Hf2TiV2S10 (P-3m1), neutral S vacancy (site 2 of 5), 45-atom cell | PBEsol+DMFT | largest lasting moment of a d shell in the paramagnet: 0.900 μB | largest instantaneous moment of a d shell: 1.929 μB
Hf4Se, thin (100)-oriented layer, ca. 8 Å thick, outermost hafnium exchanged for tin | N12 | density of states within about 0.2 eV of the Fermi level: 1.023 states/eV per atom
Hf8Sn (I4/mmm), (100) surface, 14.2 Å film | vdW-DF-C09 (remark: doubtful: it includes the strain energy of another functional's geometry) | surface energy: 2.45 J/m2
PdTl2 (I4/mcm), (101) surface, 10.9 Å film | HSE06 | calculated band gap: 0.00 eV; vs measured: bulk PdTl2 (C16, I4/mcm): band gap = 0 eV (a metal, no gap)
MnBiSe2Br (Pnma), (010) surface, 8.0 Å film | HSEsol (remark: not the ground state) | calculated band gap: 2.18 eV
AlIrRhZn(110) (F-43m), 6.3 Å thick film | r²SCAN | surface energy: 2.21 J/m2
ordered Sc3Mg0.5Zn0.5O (Fm-3m) | SevenNet-l3i5 (machine-learned potential) | shear modulus (Hill average): 36.99 GPa | Young's modulus (Hill average): 99.30 GPa | highest zone-centre vibration of the computed cell: 485.0 cm⁻¹ | energy of mixing from Sc3ZnO and Sc3MgO in the Pm-3m structure: 7.660 meV/atom | Poisson's ratio (Hill average): 0.342 | longitudinal speed of sound in a polycrystal: 6.434 km/s
ordered Hf2In0.5Ga0.5N(11-20) (P-6m2), 6.4 Å thick film | HISS | density of states within about 0.2 eV of the Fermi level: 0.324 states/eV per atom
NaO8S2Tm(010) (P21/m), 10.3 Å thick film | HISS | ionization energy: 9.46 eV
CoFeNi4 (Pmm2) | r²SCAN | density of states within about 0.4 eV of the Fermi level: 0.816 states/eV per atom | spin polarisation near the Fermi level: -66.43 % | largest spin moment on one atom: 3.023 μB
Ge9Si2Sn3 (P1), V_{Si}^{×} (site 2 of 2), vs. pure elements, 28 atoms/cell | BEEF-vdW (remark: doubtful: it includes the strain energy of another functional's geometry) | defect formation energy: 0.88 eV
Ti2V2C3N (R-3m), Fe substituting for V, 1 in 8 | BEEF-vdW | density of states within about 0.4 eV of the Fermi level: 0.421 states/eV per atom
L10 AuCu (P4/mmm), Pt_{Cu}, substituted fraction x = 1/16 | HISS | density of states within about 0.4 eV of the Fermi level: 0.219 states/eV per atom
Ba2CaLaTe4 (P2/m) | HSE06 | elastic Debye temperature: 200.5 K
Mo3VTe8 (P-6m2), Sb substituting for Te (site 3 of 4), 1 in 24 | HSE06 (remark: doubtful: the moment doesn't fit the electron count, so bands are partly filled on this k-mesh) | calculated gap between filled and empty levels: 0.000 eV | net spin moment of the cell: 2.5 μB | largest spin moment on one atom: 1.496 μB
Ge4NiPdRu2 (Pm) | PBEsol | calculated band gap: 0.00 eV
As2SSe2 (C2/m), Cd_{As} (6-fold site), substituted fraction x = 1/12 | r2SCAN+D3(BJ) | substitution energy: -0.63 eV
Cd6SSe5(100) (Cmmm), 8.4 Å thick film | HSE06 (remark: doubtful: it includes the strain energy of another functional's geometry) | surface energy: 0.28 J/m2
Hf4Ru3Ir (I4/mmm), (100) surface, 11.4 Å film | r²SCAN | surface energy: 2.15 J/m2
Al6PtSr (P4/mmm), V_{Al}^{×} (5-fold site), vs. pure elements, 32 atoms/cell | rVV10 (remark: doubtful: it includes the strain energy of another functional's geometry) | defect formation energy: 1.19 eV
LiZrSe2, (11-20) film, about 11 Å thick, with Te for the outermost Se | HSE06 | density of states within about 0.2 eV of the Fermi level: 0.236 states/eV per atom
Au3Bi5Sb (P31m), V_{Bi}^{×} (12-fold site), vs. pure elements, 27 atoms/cell | r²SCAN (remark: doubtful: it includes the strain energy of another functional's geometry) | defect formation energy: 0.21 eV
ordered Mg2Si0.75Ge0.25 (Pm-3m) | PET-OMat-S (machine-learned potential) | volume: 21.6 Å³/atom
ordered CdSe0.5Te0.5 (P3m1), Cl_{Te}, substituted fraction x = 1/9 | PBEsol | substitution energy: -0.15 eV